Calculated properties

When an ordered monolayer of the alkene C8H3F5 (Si-H* + R-CH=CH2 → Si-CH2CH2R*, R = pentafluorophenyl) on Si(111), with one H on each top Si atom (3.91 molecules per nm², 2 per cell) is calculated with rev-vdW-DF2 (remark: not checked against measurements), the monolayer formation energy per molecule from the uncoated substrate and the vapor (negative values favorable) is -1.84 eV and the areal reaction energy ΔE/A (uncoated surface and gas as reference, ΔE < 0 favorable) is -7.2 eV/nm². We ran optB88-vdW on rev-vdW-DF2 geometries on an ordered monolayer of the alkyne C14H26 (C-H* + R-C≡CH → C-CH=CHR*, R = dodecyl) on H-saturated diamond(111) with a single H bonded to each surface C atom (3.65 molecules per nm², 1 per cell) (remark: not checked against measurements) and found that its monolayer formation energy per molecule from the uncoated substrate and the vapor (negative values favorable) is -2.50 eV. When an ordered monolayer of the thiol C12H26S (R-SH → RS* + ½ H2, R = dodecyl) on pristine (110) face of RuAl (3.99 molecules per nm², 1 per cell) is calculated with r2SCAN+rVV10 on rev-vdW-DF2 geometries (remark: not checked against measurements; r2SCAN+rVV10's magnetism here may be an artefact), the monolayer formation energy per molecule from the uncoated substrate and the vapor (negative values favorable) is -3.27 eV and the work function of the surface without the monolayer is 4.81 eV. When an ordered monolayer of the amine C18H39N (R-NH2 → RNH2*, R = octadecyl) on pristine (110) face of RuO2 (2.55 molecules per nm², 1 per cell) is calculated with r2SCAN+rVV10 on rev-vdW-DF2 geometries (remark: not checked against measurements; r2SCAN+rVV10's magnetism here may be an artefact; without spin, though the layer may be magnetic), the monolayer formation energy per molecule from the uncoated substrate and the vapor (negative values favorable) is -3.71 eV.